Computed values

At the scalar-relativistic r2SCAN level, an isolated pair of neutral Br and Ir atoms (lowest electronic state found, spin-unrestricted) shows a ⟨S²⟩ at 0.8 Å of 0.00, a ⟨S²⟩ at 0.9 Å of 0.00, a ⟨S²⟩ at 1 Å of 2.00, a ⟨S²⟩ at 1.1 Å of 2.01, a ⟨S²⟩ at 1.2 Å of 2.01 and a ⟨S²⟩ at 1.3 Å of 2.01. At the scalar-relativistic r2SCAN level, an isolated system of one neutral scandium atom and one neutral zirconium atom (lowest electronic state found, spin-unrestricted) shows a ⟨S²⟩ at 2 Å of 0.76 and a ⟨S²⟩ at 2.2 Å of 4.01. According to scalar-relativistic r2SCAN, an isolated system of one neutral sulfur atom and one neutral rhenium atom (lowest electronic state found, spin-unrestricted) has a ⟨S²⟩ at 0.25 Å of 0.76, a ⟨S²⟩ at 0.3 Å of 3.76, a ⟨S²⟩ at 0.35 Å of 3.75, a ⟨S²⟩ at 0.4 Å of 0.76, a ⟨S²⟩ at 0.45 Å of 0.76 and a ⟨S²⟩ at 0.5 Å of 0.76. At the scalar-relativistic r2SCAN level, an isolated pair of neutral Tl and Bi atoms (lowest electronic state found, spin-unrestricted) shows a ⟨S²⟩ at 1 Å of 0.00, a ⟨S²⟩ at 1.1 Å of 0.00, a ⟨S²⟩ at 1.2 Å of 0.00, a ⟨S²⟩ at 1.3 Å of 0.00, a ⟨S²⟩ at 1.4 Å of 0.00 and a ⟨S²⟩ at 1.5 Å of 0.00. At the scalar-relativistic r2SCAN level, an isolated neutral Hf–Hf atom pair (lowest electronic state found, spin-unrestricted) shows a ⟨S²⟩ at 0.4 Å of 0.04, a ⟨S²⟩ at 0.45 Å of 1.02, a ⟨S²⟩ at 0.5 Å of 0.00, a ⟨S²⟩ at 0.6 Å of 0.95, a ⟨S²⟩ at 0.7 Å of 0.00 and a ⟨S²⟩ at 0.8 Å of 2.01. At the scalar-relativistic r2SCAN level, an isolated system of one neutral argon atom and one neutral tin atom (lowest electronic state found, spin-unrestricted) shows a ⟨S²⟩ at 2 Å of 2.01, a ⟨S²⟩ at 2.2 Å of 2.01, a ⟨S²⟩ at 2.4 Å of 2.01, a ⟨S²⟩ at 2.6 Å of 2.01, a ⟨S²⟩ at 2.8 Å of 2.01 and a ⟨S²⟩ at 3 Å of 2.01. At the scalar-relativistic r2SCAN level, an isolated system of one neutral oxygen atom and one neutral lead atom (lowest electronic state found, spin-unrestricted) shows a ⟨S²⟩ at 0.2 Å of 2.02, a ⟨S²⟩ at 0.25 Å of 2.01, a ⟨S²⟩ at 0.3 Å of 2.01, a ⟨S²⟩ at 0.35 Å of 2.01, a ⟨S²⟩ at 0.4 Å of 2.01 and a ⟨S²⟩ at 0.45 Å of 2.01. At the scalar-relativistic r2SCAN level, an isolated system of one neutral manganese atom and one neutral strontium atom (lowest electronic state found, spin-unrestricted) shows a ⟨S²⟩ at 1.2 Å of 0.75, a ⟨S²⟩ at 1.3 Å of 0.75, a ⟨S²⟩ at 1.4 Å of 0.76, a ⟨S²⟩ at 1.5 Å of 0.77, a ⟨S²⟩ at 1.6 Å of 3.82 and a ⟨S²⟩ at 1.8 Å of 3.97.